DFT results

monoclinic HfO2(010) between W(110) electrodes with 5.6 more O per nm², Hf atom (bonded to 6 O at 2.06 to 2.25 Å and 1 H at 2.15 Å; bonded to the added H; 2.7 Å into the monoclinic HfO2(010) from the electrode's outer plane) at interstitial H (1.3 Å outside the electrode's outer plane) in a stack | LAK ΔSCF on r2SCAN geometries (remark: atoms' shifts narrowly missed their lab check; one small model of the interface; a final state screened by an electron from the metal, up to 1 eV under the poorly screened one; the oxide's binding energies are probably too high) | Fermi-referenced Hf 4f binding energy of the solid minus the vacuum-referenced value for HfF4 gas -8.78 eV